double Se vacancy on adjacent sites of one atomic plane in an isolated puckered SnSe monolayer | rev-vdW-DF2 (remark: such values missed their lab check) | (+1/0) level relative to the valence band maximum 0.19 eV | (+1/0) level's depth below the conduction band minimum 0.82 eV | ε(+1/0) − E_vac -4.34 eV
gallium phosphide, S_P center | DD-RSH-CAM (remark: a less sure level; may be too deep; this method missed its lab check) | (+1/0) level relative to the valence band maximum 2.20 eV | (+1/0) level's depth below the conduction band minimum 0.12 eV [experimental value: GaP (F-43m): defect level below the conduction band = 105 meV (for S, donor, P site, thermal ionization, extrapolated to infinite dilution, Hall effect vs temperature), defect level below the conduction band = 104.2 meV, or 0.1042 eV (for S, donor)]